Computed values

With BLYP, we obtain for beta-MgMoO<sub>4</sub> in C2/m (remark: doubtful: it includes the strain energy of another functional's geometry) a ΔE<sub>f</sub> of -2.52 eV/atom. Experimentally, it has a formation enthalpy of -2.384 eV/atom (298 K).

Calculations on TiCo<sub>2</sub>Al<sub>5</sub> in P2/m with SevenNet-0 (machine-learned potential) yield an average volume per atom of 13.8 Å^3/atom.

Calculations on InGa<sub>5</sub>Te<sub>4</sub>S<sub>2</sub> in Cm with rVV10 yield a m<sub>h</sub>* (harmonic average over directions) of 0.639 m_0.

Calculations on a neutral Mo-site vacancy (next to 2 S and 4 Te) in WMo<sub>3</sub>S<sub>4</sub>Te<sub>4</sub> in Pmm2 (24-atom cell, from the pure elements) with r2SCAN+rVV10 yield a formation enthalpy of 4.09 eV.

Calculations on the (110) facet of TiRu<sub>2</sub>Ni<sub>3</sub>Al<sub>4</sub> in P4mm (4.2 Å film) with HSE yield a theoretical band gap of 0.00 eV.

With WC, we obtain for the (001) surface of H2InPO5 in P-1 (13.0 Å film) an ionisation energy of 7.17 eV.

With r2SCAN+SOC, we obtain for In substituting for Nb (6-fold site) in Nb3B2 in P4/mbm (1 in 18) (remark: doubtful: it includes the strain energy of another functional's geometry) a substitution energy of 4.11 eV.

Calculations on a neutral Ni self-interstitial in HfNiAl<sub>5</sub> in P4/mmm (28-atom cell) with r2SCAN+rVV10 yield a DOS near E<sub>F</sub> (about ±0.4 eV) of 0.351 states/eV per atom.

Calculations on a neutral Bi-site vacancy in Cs<sub>2</sub>BiCl<sub>5</sub> in I4mm (32-atom cell) with GGA-PBEsol yield a total magnetization of the cell of 0.999 μB and a maximum local spin moment of 0.271 μB.

With HSE, we obtain for Hf substituting for Bi in tetragonal zircon BiVO4 in I41/amd (1 in 6) a theoretical maximum gap around the Fermi energy of 2.634 eV, a theoretical gap between the highest occupied and lowest unoccupied levels of 0.452 eV, a total magnetization of the cell of 1 μB and a maximum local spin moment of 0.423 μB.

With r²SCAN, we obtain for a neutral Au-on-Bi antisite in AuAgBiSe<sub>3</sub> in P2<sub>1</sub>/m (24-atom cell) an average nearest-neighbor outward relaxation at the defect site of -0.167 Å and a maximum displacement of a host atom from its unrelaxed position of 0.509 Å.

Calculations on a neutral Te-site vacancy (site 2 of 5) in W<sub>3</sub>MoSe<sub>3</sub>Te<sub>5</sub> in Cm (24-atom cell, from the pure elements) with rVV10 yield a formation enthalpy of 2.45 eV.

With GGA-PBEsol, we obtain for Ga<sub>12</sub>Al<sub>6</sub>O<sub>2</sub>N<sub>13</sub>As<sub>3</sub> in P3 (far pair) (remark: doubtful: the cells may differ in a second way, such as a distortion that only some of them made, so their differences needn't come from the stated change) a pair interaction energy E<sub>int</sub> (negative values indicate attraction) of -1.988 eV.

Calculations on a Ga-on-In substitution (site 2 of 4) in HgIn<sub>4</sub>P<sub>4</sub>S in R3m (1 in 16) with r2SCAN+D3(BJ)-ATM yield a substitution energy of -0.15 eV.

Calculations on a neutral Mg-site vacancy in Mg<sub>2</sub>Ga<sub>5</sub> in I4/mmm (28-atom cell) with optPBE-vdW yield a DOS near E<sub>F</sub> (about ±0.4 eV) of 0.316 states/eV per atom.

Calculations on a Zn-on-In substitution in delafossite AgInO<sub>2</sub> (1 in 7) with r2SCAN+D3(BJ)-ATM yield a maximum local spin moment of 0.072 μB.